Q: What does WC give for Be4Se3O (P-43m) (remark: doubtful: it includes the strain energy of another functional's geometry)?
A: The E$_{mix}$ (ref. BeSe and BeO, both F$\bar{4}$3m) is 252.9 meV per atom.